First-principles data

| compound | system | theory | remark | energy barrier [eV] | reverse barrier height measured from the adsorbed product state [eV] |
|---|---|---|---|---|---|
| α-Al2O3(0001) hydroxylated to 15.3 bridging OH/nm² | reaction O-H* + (O)2Ta(NMe2)3* → (O)3Ta(NMe2)2* + HNMe2 (later ligand exchange; following O-H* + Ta(NMe2)5 → O-Ta(NMe2)4* + HNMe2 and then O-H* + O-Ta(NMe2)4* → (O)2Ta(NMe2)3* + HNMe2; the grafted Ta is bonded to two O and one OH of the surface), calculated in a cell of 1.37 square nanometers | RPBE//r2SCAN+rVV10 | r2SCAN+rVV10 missed its lab check on barriers | 0.41 | 0.02 |